Simulation summary

rock-salt ThC (Fm$\bar{3}$m, No. 225) was studied in r²SCAN, where its nearest-neighbour bond length d(Th–C) equals 2.68 Å.
monoclinic YSnF$_7$ (P2$_1$/c, No. 14) was studied in r²SCAN, where its wavenumber shift per unit pressure of the highest-lying mode equals 8.7 cm-1/GPa, its Grüneisen parameter of the highest-frequency mode equals 0.69 and its K$_0$ equals 51 GPa.
Within r2SCAN+rVV10, monoclinic PtSe$_4$ (P2$_1$/c, No. 14) (evaluated at temperature T = 300 K) (remark: metallic, and in good metals electrons carry most of the heat; the lattice part leaves out scattering by electrons, so may be too high) is found to have a κ$_{lat}$ of 5.4 W/m·K, a lattice contribution to thermal conductivity in the isotopically pure limit of 5.6 W/m·K, a κ$_L$ at 100 nm grain size of 3.3 W/m·K, a lattice thermal diffusivity α$_L$ of 3.1 mm²/s, a heat capacity at constant volume (C$_v$) of 1.73 MJ/(m³ K) and an anharmonic phonon line width in % of frequency (heat-capacity-weighted average) of 0.80.
Within r²SCAN, orthorhombic ScNbCo$_2$Bi$_2$ (Pmn2$_1$, No. 31) is found to have a √⟨u²⟩ per Cartesian component for Sc at 0 K of 0.044 Å, a √⟨u²⟩ per Cartesian component for Nb at 0 K of 0.034 Å, a √⟨u²⟩ per Cartesian component for Co at 0 K of 0.039 Å and a √⟨u²⟩ per Cartesian component for Bi at 0 K of 0.029 Å.
Within r2SCAN + SOC, negative charge carriers (e⁻) in monoclinic Cu$_2$CdSnSe$_3$S (Cm, No. 8) (remark: The undoped crystal's own electrons and holes change the coefficient by 10 μV/K or more up to 10¹⁸ per cm³ at 300 K, up to 10¹⁹ at 600 K and up to 10¹⁹ at 900 K, and the second set's often at heavier doping and lower temperature too. Those values hang on the gap, and on giving electrons and holes the same relaxation time. r2SCAN usually makes a gap too narrow. HSE06 gives these bands a gap of 0.71 eV) is found to have a maximum power factor per unit relaxation time (PF/τ) at 300 K of 0.76 ×10¹⁰ W/(m K² s), a maximum power factor per unit relaxation time (PF/τ) at 600 K of 4.5 ×10¹⁰ W/(m K² s) and a maximum power factor per unit relaxation time (PF/τ) at 900 K of 11 ×10¹⁰ W/(m K² s).
monoclinic K$_4$Na$_2$TeO$_6$ (P2$_1$/c, No. 14) was studied in r²SCAN, where its electron–LO-phonon coupling constant α$_e$ equals 3.04, its electron-polaron binding energy E$_b$ equals 139 meV, its electron-polaron mass m$_{pol}$ equals 0.87 m_e and its mean longitudinal optical phonon energy equals 44 meV.
Within r²SCAN, α-BeH$_2$ (Ibam, No. 72) is found to have an ω$_{max}$ of 2085 cm-1, a highest zone-center longitudinal optical phonon frequency of 2085 cm-1, a phonon band center of 991 cm-1, a Debye temperature from the first moment of the phonon density of states of 1902 K, a widest phononic band gap of 490 cm-1 and a vibrational energy at 0 K of 184.4 meV per atom.
Within r2SCAN + SOC, tetragonal Sc$_2$Rh$_5$AlB$_2$ (P4/mbm, No. 127) (remark: The undoped crystal's own electrons and holes change the coefficient by 10 μV/K or more up to 10²¹ per cm³ at 300 K, up to 10²¹ at 600 K and up to 10²¹ at 900 K, and the second set's often at heavier doping and lower temperature too. Those values hang on the overlap, and on giving electrons and holes the same relaxation time. r2SCAN can close a real gap. HSE06 gives these bands no gap) is found to have a S$_{undoped}$(300 K) of 26 μV K⁻¹, a S$_{undoped}$(600 K) of 34 μV K⁻¹ and a S$_{undoped}$(900 K) of 28 μV K⁻¹.